First-principles data

At the DFT (PBEsol) level, a 2D sheet of Sb2 Se3 shows a hole mass (harmonic mean over directions) of 0.519 m_e.
At the DFT (PBE) level, BaTlSiH (P3m1) shows a volume of 24.5 Å³ per atom.